{"formula": "amorphous InGaZnO_x (In/Ga/Zn molar ratio 3/2/1)", "case": "O atom (bonded to 3 In and 2 Zn at 2.09 to 2.48 Å), defect-free, melt-quenched sample 5", "xc": "LAK on r²SCAN geometries", "remark": "such values missed their lab check; a learned potential made the glass", "¹⁷O C_Q [MHz]": -2.70}